According to r²SCAN, NbSi$_{23}$O$_{48}$ (P1, No. 1) has a mass per unit volume of 2.66 g/cm³, an energy above the convex hull of competing phases of 31 meV atom⁻¹ and a cohesive energy of 6.45 eV/atom.
At the r2SCAN+rVV10 level, RbNd2AgS4 (Cmcm) shows a hole effective mass in the lightest direction of 0.41 mₑ, a largest principal effective mass of holes of 3.59 mₑ, an abs(E$_v$↑ − E$_v$↓) of 0.00 eV and a VB1–VB2 splitting at the VBM of 0.15 eV.
At the r²SCAN level, a neutral Cu vacancy in monoclinic Cu2GeS3 (Cc) (Cu-rich) shows an E$_{form}$ of 0.46 eV.
According to r²SCAN, the (001) Co$_5$Fe$_4$ surface (I4/mmm, No. 139) has a surface formation energy of 2.78 J/m².
At the G0W0 with the Wannier-Mott model (from r2SCAN) level, ScInS3 (I41/amd) (remark: with the binding by the Wannier-Mott model) shows a computed E$_g$^opt (G0W0+BSE) of 2.71 eV and a G0W0-BSE energy of the first direct exciton of 2.73 eV.
According to r²SCAN, ordered Ga$_{0.25}$Al$_{1.75}$O$_3$ (R-3, No. 148) has a net magnetic moment μ of 0.00 μB per atom.
According to a hydrogen-like model (on r2SCAN+rVV10's band mass), Sc substituting for Cd (Sc$_{Cd}$) in SnCd$_2$SiAs$_4$ (I-4, No. 82) (remark: a hydrogen-like estimate) has a donor ionisation energy E$_C$ − E$_D$ calculated with HSE06 of 0.00 eV and a HSE06 depth of the defect's deepest level from the nearer band edge of 0.00 eV.
According to r²SCAN, BaCa7Hf12O32 (Cm) has a net magnetic moment μ of 0.00 μB per atom.
At the r²SCAN level, NbZrB$_2$ (Amm2, No. 38) shows a cell volume per atom of 12.5 Å^3/atom.
According to r²SCAN, the (112) CuPd$_2$Ti surface (I4/mmm, No. 139) has a surface formation energy of 1.87 J/m².
At the r²SCAN level, the (100) YNaRb$_2$Cl$_6$ surface (Fm-3m, No. 225) (remark: perhaps lowered by a distortion) shows a surface formation energy of 0.22 J/m².
At the PBEsol level, the (110) Ti$_3$B$_2$ surface (P4/mbm, No. 127) shows a surface formation energy of 2.86 J/m².
At the an optimally tuned hybrid (PBE-based) level, SrGeSe$_2$ (P2$_1$/c, No. 14) shows a tuned short-range Fock exchange fraction α of 36.9 % and a quadratic spread of the Wannier function used to tune the functional of 2.43 Å².
At the r²SCAN level, Rh$_4$NiGe$_2$ (R-3m, No. 166) shows a maximum local magnetic moment of 0.98 μ_B, a magnetization of 0.20 T, a spin polarization ratio at the Fermi energy (absolute value) of 11 % and an energetic preference for ferromagnetism over the lowest-lying alternative ordering of 17 meV per magnetic atom.
According to r2SCAN+rVV10, NbTe$_2$ (P6$_3$/mmc, No. 194) has an interlayer sliding barrier of 2.08 meV/Å² and an interlayer slip barrier (harder-to-shear interface if there are two) of 2.08 meV/Å².
At the r2SCAN+rVV10 level, MoAs2Te2O10 (C2/c) shows a compression modulus of 27 GPa.
According to r²SCAN, the (11-20) Zn$_3$Ag$_2$Y surface (P6/mmm, No. 191) has a vacuum work function of 3.93 eV.
At the r²SCAN level, BaSrTa2O7 (Immm) shows a formation energy from the elements of -3.33 eV/atom.
According to PBEsol, the (221) AlZn$_2$Hf surface (P4/mmm, No. 123) has a surface formation energy of 2.03 J/m².
According to the study of adsorption in HSE06 (starting from r2SCAN's structures), the (10-14) surface of HfNbC2 (R-3m) has a HSE06 ΔE$_{ads}$(O) of 0.246 eV.
According to r²SCAN, the (100) antiperovskite InTi$_3$N surface has a molecular NH$_3$ adsorption energy (DFT, r2SCAN) of -0.89 eV.
According to r²SCAN, the (11-23) InRu$_4$Hf$_3$ surface (R-3m, No. 166) has a surface formation energy of 2.50 J/m².
At the r²SCAN level, V2AlC MAX phase (P63/mmc) (species: O2) shows a negative of the reaction energy for O$_2$ uptake of 10.17 eV per molecule and a relative mass taken up as O$_2$ in the first step of 17.0 %.
At the r²SCAN level, InNaS$_2$ (I-42d, No. 122) shows a net magnetic moment μ of 0.00 μB per atom.
According to r²SCAN, In$_3$AuPd$_5$ (P6$_3$/mcm, No. 193) has a compression modulus of 141 GPa.
According to the study of a defect (r2SCAN+rVV10, along one configuration coordinate), Cu substituting for Cd (Cu$_{Cd}$) in ordered CdSe$_{0.75}$S$_{0.25}$ (Pmn2$_1$, No. 31) has a defect emission linewidth (FWHM) at T = 300 K of 0.24 eV and a Huang–Rhys parameter S of the defect center of 11.0.
According to HSEsol, MnAg$_{18}$N$_6$Se$_5$O$_{18}$ (P1, No. 1) has a formation energy from the elements of -0.06 eV/atom.
According to r2SCAN+rVV10, K2Pt(CN)6 (P-31m) has a shear elastic modulus of 4 GPa and a Young modulus of 10 GPa.
According to r²SCAN, the (100) GaZnCuTe$_3$ surface (Cm, No. 8) (remark: may be polar) has a surface formation energy of 0.41 J/m².
According to r²SCAN, a dilute Ga solute in Co$_3$Sc$_2$Ge$_5$ (Cmc2$_1$, No. 36) has an enthalpy of solution of Ga of -0.08 eV, a dissolution energy of gallium at saturation of 0.11 eV, a ΔV per Ga atom of 0.1 Å3 and a solution enthalpy difference (at saturation minus from the element) of 0.20 eV.
At the r²SCAN level, the (1110) ordered Mg$_{0.4}$Cd$_{0.6}$Se surface (I-4m2, No. 119) shows a molecular H$_2$ adsorption energy (DFT, r2SCAN) of -0.12 eV.
At the r²SCAN level, V$_5$SiB$_2$ (I4/mcm, No. 140) shows a mass per unit volume of 5.71 g/cm³, an energy above the convex hull of competing phases of -41 meV atom⁻¹, a cohesive energy of 5.81 eV/atom and a DOS at the Fermi level of 0.42 per eV per atom.